First-principles data

1. Ti3Nb3GeSi2, thin (10-10)-oriented layer, ~12 Å thick, indexed on the ordered crystal's axes: r2SCAN meta-GGA density of states within about 0.2 eV of the Fermi energy 0.793 states/eV per atom
2. Zr3Ti4As4 (Immm): DFT-LDA density of states within about 0.4 eV of the Fermi energy 0.708 states/eV per atom
3. YTi6Sn4 (R-3m), (10-11) surface, 9.6 Å film: DFT (PBEsol) E_surf 1.7 J/m2
4. NbIr (No. 51), Ru_Nb defect (site 2 of 2), substituted fraction x = 1/12: r2SCAN+rVV10 density of states within about 0.4 eV of the Fermi energy 0.737 states/eV per atom
5. A15 niobium-germanium: TM (remark: doubtful: the average over energy may be far from the value at the Fermi level itself, and can even change the other way) density of states within about 0.4 eV of the Fermi energy 1.118 states/eV per atom
6. Cs2PoAt6 (Fm-3m): PET-MAD-S 1.6 (machine-learned potential) (remark: without LO-TO splitting) highest-frequency Γ mode without LO–TO splitting 104 1/cm
7. Sc4ZnC2Bi (No. 187), (11-20) surface plane, 8.4 Å thick: r2SCAN+rVV10 density of states within about 0.2 eV of the Fermi energy 0.627 states/eV per atom
8. Ti16Al15Ge (I4/mmm): r2SCAN+SOC density of states within about 0.4 eV of the Fermi energy 0.771 states/eV per atom
9. SnGeO3 (No. 14): HSE06 hybrid DFT calculated max. energy gap near E_F 2.853 eV, calculated energy gap between occupied and unoccupied states 2.853 eV
10. Rb2KAs (No. 63): DFT (PBEsol) mean atomic volume 40 Å³/atom
11. RuPt5 (No. 123): vdW-DF-C09 density of states within about 0.2 eV of the Fermi energy 1.392 states/eV per atom
12. La2YLuO4Te2 (No. 38): TM (remark: doubtful: the cell isn't fully relaxed) energy of mixing ΔE_mix (reference states: LaYO2Te and LaLuO2Te, both in space group I4mm) 4.105 meV/atom